surface obtained by adsorbing 10.0 HCl per nm² on bare a-HfO2, 1.20 nm² surface cell
functional: r2SCAN+rVV10
remark: a rebuilt layer, which a real surface needn't reach; from a provisional projection; one patch of a glass that a learned potential made
mean Cl-Hf ICOHP (added Cl bonded to 1 Hf): -4.96 eV
mean Cl-Hf bond order ICOBI (added Cl bonded to 1 Hf): 0.83